compound, case, functional, remark, result
gaseous Hf(iPr)Cl3, name: trichloro(isopropyl)hafnium, G0W0@ωB97X-D3(BJ)//ωB97X-D3(BJ), not checked against measurements, "binding energy of occupied level 7 (counted from the highest, with levels of like energy grouped) 13.2 eV; binding energy of occupied level 8 (counted from the highest, with levels of like energy grouped) 13.8 eV; binding energy of occupied level 9 (counted from the highest, with levels of like energy grouped) 14.0 eV; binding energy of occupied level 10 (counted from the highest, with levels of like energy grouped) 14.5 eV; binding energy of occupied level 11 (counted from the highest, with levels of like energy grouped) 15.3 eV; binding energy of occupied level 12 (counted from the highest, with levels of like energy grouped) 15.8 eV"
gaseous ZrCl3(OSiH3), name: trichloro(siloxo)zirconium, G0W0@ωB97X-D3(BJ)//ωB97X-D3(BJ), not checked against measurements, "binding energy of occupied level 7 (counted from the highest, with levels of like energy grouped) 15.3 eV; binding energy of occupied level 8 (counted from the highest, with levels of like energy grouped) 18.8 eV; binding energy of occupied level 9 (counted from the highest, with levels of like energy grouped) 24.6 eV; binding energy of occupied level 10 (counted from the highest, with levels of like energy grouped) 30.2 eV; binding energy of occupied level 11 (counted from the highest, with levels of like energy grouped) 38.8 eV"
gaseous TeOF, name: fluorooxotellurium, G0W0@ωB97X-D3(BJ)//ωB97X-D3(BJ), not checked against measurements, "binding energy of occupied level 7 (counted from the highest, with levels of like energy grouped) 15.4 eV; binding energy of occupied level 8 (counted from the highest, with levels of like energy grouped) 15.7 eV; binding energy of occupied level 9 (counted from the highest, with levels of like energy grouped) 15.8 eV; binding energy of occupied level 10 (counted from the highest, with levels of like energy grouped) 19.9 eV; binding energy of occupied level 11 (counted from the highest, with levels of like energy grouped) 20.8 eV; binding energy of occupied level 12 (counted from the highest, with levels of like energy grouped) 28.9 eV"
gaseous Hf(NH2)2(NMe2), name: diamido(dimethylamido)hafnium, G0W0@ωB97X-D3(BJ)//ωB97X-D3(BJ), not checked against measurements, "binding energy of occupied level 7 (counted from the highest, with levels of like energy grouped) 13.1 eV; binding energy of occupied level 8 (counted from the highest, with levels of like energy grouped) 13.2 eV; binding energy of occupied level 9 (counted from the highest, with levels of like energy grouped) 13.8 eV; binding energy of occupied level 10 (counted from the highest, with levels of like energy grouped) 15.1 eV; binding energy of occupied level 11 (counted from the highest, with levels of like energy grouped) 15.4 eV; binding energy of occupied level 12 (counted from the highest, with levels of like energy grouped) 15.8 eV"
gaseous SiHBr3, name: tribromosilane, G0W0@ωB97X-D3(BJ)//ωB97X-D3(BJ), not checked against measurements, "binding energy of occupied level 7 (counted from the highest, with levels of like energy grouped) 24.4 eV; binding energy of occupied level 8 (counted from the highest, with levels of like energy grouped) 25.5 eV"
gaseous ZrCl(OEt), name: chloro(ethoxo)zirconium, G0W0@ωB97X-D3(BJ)//ωB97X-D3(BJ), not checked against measurements; a ground state's spin is unsure, "binding energy of occupied level 7 (counted from the highest, with levels of like energy grouped) 14.8 eV; binding energy of occupied level 8 (counted from the highest, with levels of like energy grouped) 16.1 eV; binding energy of occupied level 9 (counted from the highest, with levels of like energy grouped) 16.5 eV; binding energy of occupied level 10 (counted from the highest, with levels of like energy grouped) 20.6 eV; binding energy of occupied level 11 (counted from the highest, with levels of like energy grouped) 23.7 eV; binding energy of occupied level 12 (counted from the highest, with levels of like energy grouped) 24.1 eV"
gaseous MoCp2H2, name: bis(cyclopentadienyl)dihydridomolybdenum, G0W0@ωB97X-D3(BJ)//ωB97X-D3(BJ), not checked against measurements, "binding energy of occupied level 7 (counted from the highest, with levels of like energy grouped) 12.4 eV; binding energy of occupied level 8 (counted from the highest, with levels of like energy grouped) 13.2 eV; binding energy of occupied level 9 (counted from the highest, with levels of like energy grouped) 13.9 eV; binding energy of occupied level 10 (counted from the highest, with levels of like energy grouped) 13.9 eV; binding energy of occupied level 11 (counted from the highest, with levels of like energy grouped) 17.6 eV; binding energy of occupied level 12 (counted from the highest, with levels of like energy grouped) 18.0 eV"
gaseous GaCl2(NMe3), name: dichloro(trimethylamine)gallium, G0W0@ωB97X-D3(BJ)//ωB97X-D3(BJ), not checked against measurements, "binding energy of occupied level 7 (counted from the highest, with levels of like energy grouped) 11.7 eV; binding energy of occupied level 8 (counted from the highest, with levels of like energy grouped) 11.7 eV; binding energy of occupied level 9 (counted from the highest, with levels of like energy grouped) 12.1 eV; binding energy of occupied level 10 (counted from the highest, with levels of like energy grouped) 14.0 eV; binding energy of occupied level 11 (counted from the highest, with levels of like energy grouped) 14.2 eV; binding energy of occupied level 12 (counted from the highest, with levels of like energy grouped) 14.4 eV"
gaseous BCl2(OSiH3), name: dichloro(siloxy)borane, G0W0@ωB97X-D3(BJ)//ωB97X-D3(BJ), -, "binding energy of occupied level 7 (counted from the highest, with levels of like energy grouped) 13.7 eV; binding energy of occupied level 8 (counted from the highest, with levels of like energy grouped) 15.3 eV; binding energy of occupied level 9 (counted from the highest, with levels of like energy grouped) 16.1 eV; binding energy of occupied level 10 (counted from the highest, with levels of like energy grouped) 17.3 eV"
gaseous MoCl2(NH2), name: amidodichloromolybdenum, G0W0@ωB97X-D3(BJ)//ωB97X-D3(BJ), not checked against measurements, "binding energy of occupied level 7 (counted from the highest, with levels of like energy grouped) 11.9 eV; binding energy of occupied level 8 (counted from the highest, with levels of like energy grouped) 12.1 eV; binding energy of occupied level 9 (counted from the highest, with levels of like energy grouped) 12.5 eV; binding energy of occupied level 10 (counted from the highest, with levels of like energy grouped) 12.9 eV; binding energy of occupied level 11 (counted from the highest, with levels of like energy grouped) 13.1 eV; binding energy of occupied level 12 (counted from the highest, with levels of like energy grouped) 13.2 eV"
gaseous Mo(NMe2)3, name: tris(dimethylamido)molybdenum, G0W0@ωB97X-D3(BJ)//ωB97X-D3(BJ), not checked against measurements, "binding energy of occupied level 7 (counted from the highest, with levels of like energy grouped) 11.4 eV; binding energy of occupied level 8 (counted from the highest, with levels of like energy grouped) 11.8 eV; binding energy of occupied level 9 (counted from the highest, with levels of like energy grouped) 12.8 eV; binding energy of occupied level 10 (counted from the highest, with levels of like energy grouped) 13.5 eV; binding energy of occupied level 11 (counted from the highest, with levels of like energy grouped) 14.8 eV; binding energy of occupied level 12 (counted from the highest, with levels of like energy grouped) 15.1 eV"
gaseous Ti(NMe2)3(SMe), name: tris(dimethylamido)(methanethiolato)titanium, G0W0@ωB97X-D3(BJ)//ωB97X-D3(BJ), not checked against measurements, "binding energy of occupied level 7 (counted from the highest, with levels of like energy grouped) 11.2 eV; binding energy of occupied level 8 (counted from the highest, with levels of like energy grouped) 11.8 eV; binding energy of occupied level 9 (counted from the highest, with levels of like energy grouped) 13.0 eV; binding energy of occupied level 10 (counted from the highest, with levels of like energy grouped) 13.8 eV; binding energy of occupied level 11 (counted from the highest, with levels of like energy grouped) 14.3 eV; binding energy of occupied level 12 (counted from the highest, with levels of like energy grouped) 15.0 eV"
gaseous Ta(SH), name: (sulfanyl)tantalum, G0W0@ωB97X-D3(BJ)//ωB97X-D3(BJ), not checked against measurements; a ground state's spin is unsure, "binding energy of occupied level 7 (counted from the highest, with levels of like energy grouped) 14.1 eV; binding energy of occupied level 8 (counted from the highest, with levels of like energy grouped) 22.0 eV"
gaseous Ru(allyl)(CO)2, name: (allyl)dicarbonylruthenium, G0W0@ωB97X-D3(BJ)//ωB97X-D3(BJ), not checked against measurements, "binding energy of occupied level 7 (counted from the highest, with levels of like energy grouped) 11.6 eV; binding energy of occupied level 8 (counted from the highest, with levels of like energy grouped) 13.5 eV; binding energy of occupied level 9 (counted from the highest, with levels of like energy grouped) 14.9 eV; binding energy of occupied level 10 (counted from the highest, with levels of like energy grouped) 15.3 eV; binding energy of occupied level 11 (counted from the highest, with levels of like energy grouped) 15.6 eV; binding energy of occupied level 12 (counted from the highest, with levels of like energy grouped) 16.6 eV"
gaseous MoO2(NH2)(iPr-amd), "name: amido(N,N'-diisopropylacetamidinato)dioxomolybdenum", G0W0@ωB97X-D3(BJ)//ωB97X-D3(BJ), not checked against measurements, "binding energy of occupied level 7 (counted from the highest, with levels of like energy grouped) 11.8 eV; binding energy of occupied level 8 (counted from the highest, with levels of like energy grouped) 12.1 eV; binding energy of occupied level 9 (counted from the highest, with levels of like energy grouped) 12.3 eV; binding energy of occupied level 10 (counted from the highest, with levels of like energy grouped) 12.6 eV; binding energy of occupied level 11 (counted from the highest, with levels of like energy grouped) 12.6 eV; binding energy of occupied level 12 (counted from the highest, with levels of like energy grouped) 12.9 eV"
gaseous ScH(NHMe)2, name: hydridobis(methylamido)scandium, G0W0@ωB97X-D3(BJ)//ωB97X-D3(BJ), not checked against measurements, "binding energy of occupied level 7 (counted from the highest, with levels of like energy grouped) 14.3 eV; binding energy of occupied level 8 (counted from the highest, with levels of like energy grouped) 14.7 eV; binding energy of occupied level 9 (counted from the highest, with levels of like energy grouped) 15.6 eV; binding energy of occupied level 10 (counted from the highest, with levels of like energy grouped) 15.9 eV; binding energy of occupied level 11 (counted from the highest, with levels of like energy grouped) 21.2 eV; binding energy of occupied level 12 (counted from the highest, with levels of like energy grouped) 26.3 eV"
gaseous PCl2(OSiMe3), name: dichloro(trimethylsiloxy)phosphine, G0W0@ωB97X-D3(BJ)//ωB97X-D3(BJ), -, "binding energy of occupied level 7 (counted from the highest, with levels of like energy grouped) 13.0 eV; binding energy of occupied level 8 (counted from the highest, with levels of like energy grouped) 13.9 eV; binding energy of occupied level 9 (counted from the highest, with levels of like energy grouped) 14.3 eV; binding energy of occupied level 10 (counted from the highest, with levels of like energy grouped) 14.7 eV; binding energy of occupied level 11 (counted from the highest, with levels of like energy grouped) 15.2 eV; binding energy of occupied level 12 (counted from the highest, with levels of like energy grouped) 15.3 eV"
gaseous SiCl2(NEtMe), name: dichloro(ethylmethylamido)silicon, G0W0@ωB97X-D3(BJ)//ωB97X-D3(BJ), not checked against measurements, "binding energy of occupied level 7 (counted from the highest, with levels of like energy grouped) 12.6 eV; binding energy of occupied level 8 (counted from the highest, with levels of like energy grouped) 12.7 eV; binding energy of occupied level 9 (counted from the highest, with levels of like energy grouped) 12.7 eV; binding energy of occupied level 10 (counted from the highest, with levels of like energy grouped) 13.0 eV; binding energy of occupied level 11 (counted from the highest, with levels of like energy grouped) 13.2 eV; binding energy of occupied level 12 (counted from the highest, with levels of like energy grouped) 13.6 eV"
gaseous Si2Cl6, name: hexachlorodisilane (HCDS), G0W0@ωB97X-D3(BJ)//ωB97X-D3(BJ), -, "binding energy of occupied level 7 (counted from the highest, with levels of like energy grouped) 14.9 eV; binding energy of occupied level 8 (counted from the highest, with levels of like energy grouped) 15.2 eV; binding energy of occupied level 9 (counted from the highest, with levels of like energy grouped) 17.5 eV; binding energy of occupied level 10 (counted from the highest, with levels of like energy grouped) 18.8 eV"
gaseous HfCp2H2, name: bis(cyclopentadienyl)dihydridohafnium, G0W0@ωB97X-D3(BJ)//ωB97X-D3(BJ), not checked against measurements, "binding energy of occupied level 7 (counted from the highest, with levels of like energy grouped) 13.1 eV; binding energy of occupied level 8 (counted from the highest, with levels of like energy grouped) 13.3 eV; binding energy of occupied level 9 (counted from the highest, with levels of like energy grouped) 14.0 eV; binding energy of occupied level 10 (counted from the highest, with levels of like energy grouped) 14.2 eV; binding energy of occupied level 11 (counted from the highest, with levels of like energy grouped) 17.7 eV; binding energy of occupied level 12 (counted from the highest, with levels of like energy grouped) 18.2 eV"
gaseous SnCp, name: (cyclopentadienyl)tin, G0W0@ωB97X-D3(BJ)//ωB97X-D3(BJ), not checked against measurements, "binding energy of occupied level 7 (counted from the highest, with levels of like energy grouped) 13.6 eV; binding energy of occupied level 8 (counted from the highest, with levels of like energy grouped) 14.6 eV; binding energy of occupied level 9 (counted from the highest, with levels of like energy grouped) 15.0 eV; binding energy of occupied level 10 (counted from the highest, with levels of like energy grouped) 17.4 eV; binding energy of occupied level 11 (counted from the highest, with levels of like energy grouped) 17.9 eV; binding energy of occupied level 12 (counted from the highest, with levels of like energy grouped) 22.4 eV"